Calculated properties

compound; space group; method; remark; formation energy from the elements [eV/atom]
BaAuCuZn; #160; TM; -; -0.2
La4PAsBiSb; P2/m; HSE06 hybrid DFT; -; -1.6
KLi2Bi; Pmmn; PBEsol+SOC; -; -0.5
half-Heusler LuPtBi; -; DFT-LDA; -; -1.0
HfV2C2; R-3m; RPA@r2SCAN; -; -0.6
Ca2IrB; R3m; mBEEF; doubtful: it includes the strain energy of another functional's geometry; -0.3
LiBaSF; #129; PET-MAD-S 1.6 (machine-learned potential); -; -2.8
D1a Ni4W; -; GGA-PBEsol; -; -0.1
SrCuSn2Si; #107; HSE06 hybrid DFT; -; -0.3
PtPbAsO6; #149; r2SCAN meta-GGA; -; -1.0
MnBeGeSiAs4; #82; WC; doubtful: it includes the strain energy of another functional's geometry; 0.0
Ti5Ge; #65; HSE06 hybrid DFT; -; -0.3